{"formula": "Mn at a Σ = 11 (113)[1-10] symmetric tilt GB in body-centred cubic Mo", "case": "A = 0.99 nm² per solute", "xc": "DFT-PBEsol", "remark": "the same calculation in r2SCAN missed its lab check", "minimum segregation energy over all sites, relative to a substitutional site in bulk Mo (negative if bound) [eV]": -1.17}